According to G0W0@r2SCAN, cristobalite-type BPO4 in I-4 has a lowest direct QP gap from one-shot GW starting from r2SCAN of 11.52 eV and an E_g,dir − E_g (G0W0 on r2SCAN) of 0.26 eV.